First-principles data

* monoclinic Na3Np2Se6Y (C2/m, #12): r2SCAN+rVV10 magnetisation 0.30 T
* monoclinic Co2Ni6Pt (C2/m, #12): r2SCAN meta-GGA magnetisation 1.00 T, spin polarisation at Fermi level -70 %
* cubic ScVZn4 (F-43m, #216): r2SCAN meta-GGA magnetisation 0.41 T, spin polarisation at Fermi level -20 %
* rhombohedral CrF6Hg3O2 (R-3m, #166): r2SCAN+U+rVV10 magnetisation 0.14 T
* orthorhombic PtRh5 (Amm2, #38): r2SCAN meta-GGA magnetisation 0.25 T, spin polarisation at Fermi level 18 %
* orthorhombic LiPaSe4Zr (Imma, #74): r2SCAN+rVV10 magnetisation 0.13 T, spin polarisation at Fermi level 80 %
* hexagonal EuGe4LuN7 (P63mc, #186): r2SCAN meta-GGA magnetisation 0.48 T, spin polarisation at Fermi level 85 %
* monoclinic CrMnO6Tl (C2, #5): r2SCAN+U magnetisation 0.47 T
* tetragonal Hf3Pd2Zn (P4mm, #99): r2SCAN meta-GGA magnetisation 0.061 T, spin polarisation at Fermi level -11 %
* cubic B6Fe21Ta2 (Fm-3m, #225): r2SCAN meta-GGA magnetisation 1.79 T, spin polarisation at Fermi level -40 %
* Sc8GaSn2 (C2/m): r2SCAN meta-GGA magnetisation 0.090 T, spin polarisation at Fermi level 40 %
* rhombohedral F6MnSr (R-3, #148): r2SCAN+U magnetisation 0.30 T
* hexagonal AlBa6Sb2 (P-62m, #189): r2SCAN+rVV10 magnetisation 0.025 T, spin polarisation at Fermi level 73 %
* NaTl2PuI6 (R3): r2SCAN+rVV10 magnetisation 0.14 T
* tetragonal NbNi14V (P4/mmm, #123): r2SCAN meta-GGA magnetisation 0.31 T, spin polarisation at Fermi level -81 %
* Fe2Ni3Pd2 (C2/m): r2SCAN meta-GGA magnetisation 1.22 T, spin polarisation at Fermi level -64 %
* hexagonal Cs3F8Re (P63mc, #186): r2SCAN meta-GGA magnetisation 0.097 T
* RbInNpCl6 (P42nm): r2SCAN+rVV10 magnetisation 0.11 T
* cubic Co4ScZr (F-43m, #216): r2SCAN meta-GGA magnetisation 0.53 T, spin polarisation at Fermi level -20 %
* tetragonal IrPt4Rh5 (P4/mmm, #123): r2SCAN meta-GGA magnetisation 0.12 T, spin polarisation at Fermi level 1 %
* KTlMnF6 (P-31c): r2SCAN+U magnetisation 0.37 T
* tetragonal La2NiPt4Sn3 (P-4m2, #115): r2SCAN meta-GGA magnetisation 0.013 T, spin polarisation at Fermi level -15 %
* monoclinic Br6CsMnTi (C2, #5): r2SCAN+U+rVV10 magnetisation 0.21 T
* PuAgZnAs2 (P3m1): r2SCAN meta-GGA magnetisation 0.54 T, spin polarisation at Fermi level 100 %